## Cu₂O(100) with 5.6 bridging OH/nm² (model of native copper oxide), reaction O-H* + Ru(tmm)(CO)3 → O-Ru(CO)3(tmm·H)* (Ru(tmm)(CO)3 = tricarbonyl(trimethylenemethane)ruthenium) at a full inhibitor layer of 3-hexyne (bound by hexyne + H* → C6H11*; 2.8 per nm²), cell footprint 1.43 nm², gas pressure set to 10 Pa
transition-state theory on HSE06-D3(BJ)//r²SCAN+rVV10 results
remark: not checked against measurements; with estimated vibrations
log10 of the rate constant of the reaction from the adsorbed state in s⁻¹ (250 °C): -18.0

## an isolated pair of neutral Ir and Pb atoms, lowest electronic state found, relative to the separate atoms
scalar-relativistic r²SCAN results
remark: not checked against measurements
interaction energy (1 Å apart): 374.6 eV
interaction energy (1.1 Å apart): 239.8 eV

## homogeneous gas-phase silylation step RuOF₄ + SiH₄ → RuO(SiH₃)F₃ + HF
ωB97X-D3(BJ) results
remark: a species has a lower, rearranged form
reaction entropy at 298 K and 1 bar: 21.5 J/(mol K)
zero-point contribution to the reaction enthalpy: 1.0 kJ/mol

## amorphous phase of In-Ga-Zn-O with 1:3:2 cation stoichiometry, O atom (bonded to 3 Ga; 2.82 Å from the defect) at an O vacancy holding one H (charge +1; as H on metal; the missing O was bonded to 2 Ga and 1 Zn; nearest metals Ga at 1.7 Å, Zn at 1.9 Å, Ga at 2.1 Å, Ga at 2.9 Å and In at 3.5 Å)
HSE06 on r²SCAN geometries results
remark: such values missed their lab check; a learned potential made the glass
quadrupole coupling C_Q of ¹⁷O: 5.79 MHz

## bare wurtzite ZnO(10-10), reaction Zn(HCOO)2* + 2 H* (on O) → Zn vacancy holding 2 H + Zn(HCOO)2(g) at a top Zn atom (originally bonded to 3 O), 1.34 nm² cell
rev-vdW-DF2//r²SCAN+rVV10 results
remark: not checked against measurements; a state may be metastable
desorption energy of the etch product: 3.16 eV

## diamond-cubic Ge (Fd-3m), Sb on Ge's site next to a vacancy of Ge, net spin 2 μB at charge -1 and 1 μB at charge -2
DD-r²SCAN results
remark: the spin is unsure; depends on the cell's size
transition level above valence band (-1/-2): 0.35 eV
transition level below conduction band (-1/-2): 0.36 eV

## amorphous phase of InGaZnO₄ (270 K/ps quench), O atom (bonded to 2 In, 1 Ga and 1 Zn; 2.97 Å from the defect) at an O vacancy holding one H (charge +1; as H on metal; the missing O was bonded to 2 In and 2 Zn; nearest metals Zn at 2.0 Å, Zn at 2.0 Å, In at 2.1 Å, Zn at 3.2 Å and Ga at 3.3 Å)
LAK on r²SCAN geometries results
remark: such values missed their lab check; a learned potential made the glass; includes a lasting rearrangement of the glass
quadrupole coupling C_Q of ¹⁷O: 2.93 MHz

## CoSi2 (Fm-3m), free-standing 0.85 nm diameter [100] nanowire, 24 atoms per repeat, as Co8Si16, 300 K, current along the wire
DFT (r2SCAN) results
remark: not checked against measurements; magnetic here, unlike the bulk, perhaps spuriously; functionals differ widely on its moments; very sensitive to the Fermi level; a lower magnetic state may have been missed
ballistic conductance (Fermi level shifted by -0.2 eV): 2.46 G₀
ballistic conductance (Fermi level shifted by -0.1 eV): 2.13 G₀
ballistic conductance (Fermi level shifted by +0.1 eV): 2.52 G₀
ballistic conductance (Fermi level shifted by +0.2 eV): 3.22 G₀

## gas-phase reaction Zr(N(CH3)2)4 + HOSiH2OSiH2OH → Zr(OSiH2OSiH2OH)(N(CH3)2)3 + HN(CH3)2, path: proton relay through the neighboring OH; second reactant: a molecular model of a pair of neighbouring silanols; surface modeled: silica
transition-state theory with Eckart tunneling on PBE0-D3(BJ)//ωB97X-D3(BJ) results
remark: not checked against measurements; the direct proton transfer may be lower; overstated, as the saddle lies below the reactants
log10 of the rate constant in cm³ molecule⁻¹ s⁻¹ (100 °C, high-pressure limit): -9.6
log10 of the rate constant in cm³ molecule⁻¹ s⁻¹ (200 °C, high-pressure limit): -10.5
log10 of the rate constant in cm³ molecule⁻¹ s⁻¹ (300 °C, high-pressure limit): -11.7
log10 of the rate constant in cm³ molecule⁻¹ s⁻¹ (400 °C, high-pressure limit): -12.5

## gaseous InClBr2, name: dibromochloroindium
ωB97M-V without VV10//ωB97X-D3(BJ) results
dipole moment: 0.47 D

## amorphous InGaO_x (In/Ga = 1/5), O atom (bonded to 3 Ga; 3.21 Å from the defect) at interstitial H (charge -1; as a hydroxyl; nearest metals Ga at 2.6 Å, Ga at 2.6 Å, Ga at 2.7 Å, Ga at 2.8 Å and Ga at 2.8 Å)
HSE06 on r²SCAN geometries results
remark: such values missed their lab check; a learned potential made the glass; metals trap two of the electrons, and in HSE06 such forms are almost never as stable as charge +1; includes a lasting rearrangement of the glass
quadrupole coupling C_Q of ¹⁷O: 4.83 MHz

## amorphous GaZnO_x (Ga/Zn = 2/1), O atom (bonded to 2 Ga and 2 Zn; 3.26 Å from the defect) at interstitial H (charge +1; as a hydroxyl; nearest metals Ga at 2.2 Å, Ga at 2.3 Å, Ga at 2.6 Å, Ga at 2.8 Å and Ga at 3.4 Å)
DFT (r2SCAN) results
remark: such values missed their lab check; a learned potential made the glass
quadrupole coupling C_Q of ¹⁷O: 2.86 MHz
field-gradient asymmetry η: 0.39

## GaN, V_Ga-Fᵢ complex, charge -1, spin 1/2, about C1 symmetry, nucleus: N with 4 Ga at 1.94 to 1.96 Å, 2.92 Å from the atom with the most spin
r²SCAN on HSE06 geometries results
quadrupole coupling eQVzz/h of ¹⁴N: -0.12 MHz
net spin on the atom (in its Voronoi cell): 0.039 electrons

## 180° domain wall on the (213̄0) plane in wurtzite MgSe, kinked IDB*, kink spacing 2½ cells, migrating by kink motion
DFT-PBEsol results
remark: not checked against measurements
wall energy: 83.7 mJ/m²
barrier for the whole wall to move one step: 57.1 mJ/m²
change in polarization across the wall: 99.9 μC/cm²

## hydroxylated (0001) surface of α-Al₂O₃ with a bridging OH density of 15.3 nm⁻², reaction O-H* + Ru(EtCp)(dmpd) → O-Ru(EtCp)* + Hdmpd (first ligand exchange; dmpd = 2,4-dimethylpentadienyl), 1.37 nm² surface cell
r²SCAN+rVV10 results
remark: this method missed its lab check on barriers; a higher saddle may lie on the way; a lower path may exist; includes a rearrangement after desorption; the saddle covers only part of the step
overall barrier (largest rise from any state to a later one, desorption included): 2.97 eV

## clean Ru(0001), reaction [C2H3O2]* + Ru(tmm)(CO)3 → [C2H3O2]Ru(tmm)(CO)2* + CO (Ru(tmm)(CO)3 = tricarbonyl(trimethylenemethane)ruthenium) at a full inhibitor layer of acetic acid (bound by AcOH → C2H3O2* + ½ H2; 7.6 per nm²), less one molecule per cell,, 1.57 nm² supercell
rev-vdW-DF2//r²SCAN+rVV10 results
remark: not checked against measurements; an unconfirmed saddle
transition-state energy (relative to the separated reactants): 2.05 eV
activation barrier (from the adsorbed state): 2.36 eV

## interstitial H at the Σ5 (310)[001] symmetric tilt grain boundary in bcc Mo, GB coverage: 1 H/(0.31 nm²), loading: tension along the GB normal, T: 0 K, lateral lattice: fixed, bicrystal: 52 sites, min. width: 5.2 Å, GB spacing: 13 Å, strain reference: clean bicrystal length
DFT (r2SCAN) results
remark: not fully relaxed
radius of the largest void, to the nearest nucleus (at 12% strain): 2.6 Å
largest lateral slip between neighbouring atoms (at 12% strain): 1.8 Å

## interstitial H in amorphous In-Ga oxide (In:Ga = 1:2), mean over 5 sites with 1 Ga around the site
hybrid DFT (HSE06) results
remark: a learned potential made the glass; probably too shallow; leaves out levels buried in the valence band
filled Kohn-Sham level of H relative to the conduction band minimum (charge -1): -2.56 eV

## gaseous InH2(hmds), name: (bis(trimethylsilyl)amido)dihydridoindium
binary-encounter-Bethe (BEB) theory on Hartree-Fock orbitals with an ωB97M-V threshold results
remark: not checked against measurements
peak total electron-impact ionization cross section: 29.8 Å²
electron energy at the peak of the ionization cross section: 72 eV

## reaction TiF4* + SiCl3* → TiF3* + SiCl3F* on Si-terminated C49-TiSi2(021) (axes a < c < b)
r²SCAN+rVV10//rev-vdW-DF2 results
remark: this method puts whole depositions too far uphill; the surface itself rearranges
reaction energy (each species adsorbed separately): -0.57 eV

## Pca2₁ Hf₀.₅Zr₀.₅O₂ with 6.25% Ga on cation sites and 3.12% F on anion sites, zero stress, one Hf₁₅Zr₁₅Ga₂O₆₂F₂ SQS supercell, coherent switching, oxygen moving across the cation planes, Pbcm pathway
DFT-PBEsol results
remark: the same calculation in r2SCAN+rVV10 missed its lab check; real films switch at far lower fields
intrinsic coercive field from the path's steepest slope (forward): 13.1 MV/cm
intrinsic coercive field from the path's steepest slope (backward): 13.4 MV/cm

## O-vacancy defect near the Hf₀.₅Zr₀.₅O₂(100) (orthorhombic)/SiO₂ (amorphous) interface, 5.0 Å into the amorphous SiO2 from interface 1, total charge 0, reaction: Si-Si + a free H atom → Si• + H-Si, or a bridge of H
r²SCAN+rVV10 results
remark: one path at one site in one model; may include a change elsewhere in the stack; the start is hardly a minimum; not checked against measurements
energy of the initial state relative to the neutral site alone and a free H atom: -0.15 eV

## OH-terminated α-quartz SiO₂(0001) with 9.7 OH nm⁻² as geminal silanols, Zr atom (bonded to 4 Cl, and to 2 O of the surface) of intact adsorbed ZrCl4, areal coverage of 0.70 per square nanometer
r²SCAN ΔSCF on r²SCAN+rVV10 geometries results
remark: its lab check passed, but had no case like this; its calibration, in a metal, may not carry over; less sure for a transition metal in a compound
core-level Zr 3d5/2 binding energy (from the vacuum level of the adsorbate-free surface, calibrated to one measured line): 188.08 eV

## missing O atom near the interface of a Si₄O₅N₂ film on Si(001), 0.3 Å into the amorphous Si4O5N2 from interface 1, total charge 0, reaction: Si-Si + NH3 → Si-NH2 + H-Si
r²SCAN+rVV10 results
remark: one path at one site in one model; an end point may not be fully relaxed; more than one step, with one saddle converged; not checked against measurements
energy of the transition state relative to the neutral site alone and NH3 in the gas: 1.58 eV

## polar orthorhombic (Pca21) Hf0.5Zr0.5O2 with Al on 6.25% of the cation sites, Si on 3.12% of the cation sites and compensating vacancies on 1.56% of the O sites, stress-free, one quasi-random Zr15Hf14Al2SiO63 cell, single domain, axis 1 the long one and 3 along the polarization as counted from fluorite
DFT-PBEsol results
remark: not checked against measurements
elastic constant C11: 294 GPa
elastic constant C22: 374 GPa
elastic constant C33: 385 GPa
elastic constant C23: 135 GPa
elastic constant C13: 96 GPa
elastic constant C12: 120 GPa

## cubic perovskite SrTiO₃, point defect Wᵢ, μi = μi(pure element) for every species
hybrid DFT (HSE06) results
remark: a lower state may be missing; an unsure finite-size correction; a hybrid suits this metal reservoir poorly; not checked against measurements
formation energy with Fermi level in mid gap: 0.84 eV
most stable charge with Fermi level in mid gap: 6 e
formation energy with Fermi level at valence band top (charge +6): -9.15 eV

## gas-phase dissociative electron attachment e⁻ + BH2(SiMe3) → BH2⁻ + SiMe3
CCSD(T)//ωB97X-D3(BJ) results
remark: not checked against measurements; a ground state's spin is unsure
thermochemical threshold energy at 0 K: 3.46 eV

## Ti2N (P42/mnm), O migration by the interstitial mechanism, in the slowest direction, within the (001) plane
RPBE + harmonic transition-state theory on rescaled r²SCAN geometries and vibrations results
remark: not checked against measurements; one saddle of the network is mostly a move of host atoms, with an assumed prefactor
log10 of the diffusivity in m²/s (100 °C): -42.6
log10 of the diffusivity in m²/s (400 °C): -26.4
log10 of the diffusivity in m²/s (800 °C): -19.0
activation energy of diffusion (Arrhenius slope at 400 °C): 2.68 eV
log10 of the diffusion prefactor D0 in m²/s (400 °C): -6.4

## the reaction CH3CHCH2* → CH2CHCH2* + H* on Al/Ni-terminated NiAl(110)
harmonic transition-state theory on rev-vdW-DF2 results
remark: this method missed its lab check on barriers
log10 of the forward rate constant in s⁻¹ (200 °C): 3.6
log10 of the forward rate constant in s⁻¹ (300 °C): 5.3
log10 of the forward rate constant in s⁻¹ (400 °C): 6.4
log10 of the backward rate constant in s⁻¹ (300 °C, per site at unit coverages): 6.0
log10 of the reaction probability per collision from the gas (300 °C): -8.5

## pair of neutral S and Ir atoms in vacuum, lowest electronic state found, interaction energy divided by the bare nuclear Coulomb repulsion
scalar-relativistic r²SCAN results
remark: not checked against measurements; lacks spin-orbit coupling, which matters here
screening function (1.6 Å apart): 8.1e-05
screening function (1.8 Å apart): -0.000352
screening function (2 Å apart): -0.000542

## gas-phase dissociation GeMe2(tBu)⁺ → GeMe(tBu) + CH3⁺
ωB97M-V//ωB97X-D3(BJ) results
remark: not checked against measurements
dissociation energy at 0 K: 5.74 eV

## Si-terminated hexagonal MoSi₂(101̄1) with adsorbed SiCl₂
optB88-vdW//rev-vdW-DF2 results
remark: the same calculation in rev-vdW-DF2 missed its lab check; some starts fell apart, so it may be short-lived
adsorption energy (negative if bound): -2.37 eV
formation energy (against HCl(g), SiH4(g) and H2(g)): -2.63 eV